When a hafnium dopant on a zirconium site complexed with a nitrogen dopant on an oxygen site (HfZr–NO) in monoclinic ZrO2 (charge 0, spin 1/2, on the O site with 3 Zr at a mean 2.09 Å, about C1 symmetry, nucleus: Zr with 6 O at 2.07 to 2.28 Å and 1 N at 2.12 Å, 2.12 Å from the atom with the most spin) is calculated with DD-PBE0 on HSE06 geometries (remark: this charge is never the stable one), the quadrupole coupling eQVzz/h of ⁹¹Zr is -22.3 MHz and the net spin on the atom (in its Voronoi cell) is 0.006 electrons.